hybrid DFT (HSE06) predicts that Zn<sub>3</sub>Be<sub>2</sub>S<sub>5</sub> [I-4m2, tetragonal] has a calculated minimum vertical gap between the valence and conduction bands of 3.88 eV, a theoretical density of 3.54 g/cm^3 and an E<sub>hull</sub> (compound itself excluded from the hull) of 40 meV atom⁻¹.
hybrid DFT (HSE06) gives Au2SbAsTe2 [P21] a calculated band-gap energy of 0.75 eV.
DFT (r2SCAN) gives Y<sub>3</sub>Ru<sub>3</sub>Ga [Cmcm, orthorhombic] an atomic volume of 20.6 Å³ per atom.
BEEF-vdW gives Ta5W4B2 [Cmmm] (compare: mixture) a formation energy calculated with the BEEF-vdW functional of -0.351 eV per atom, a BEEF-vdW ensemble standard deviation of the formation energy of 0.041 eV per atom, a spread in the energy relative to the mixture of competing phases of 7 meV atom⁻¹ and a share of ensemble functionals that energetically favor it over the mixture of competing phases of 0.00 %.